Calculated properties

* a shorted capacitor of polar (Pca21) ZrO2 (001) between Mo(110) electrodes, 8 cation planes thick, bcc Mo strained to fit the film, abrupt single-domain model, polarization counted from cubic fluorite, with 1 O added for each outermost cation at its top interface, polarized toward the top interface: TASK on r²SCAN+rVV10 geometries (remark: not checked against measurements) top-contact Schottky barrier for electrons minus that of the stoichiometric contact 0.03 eV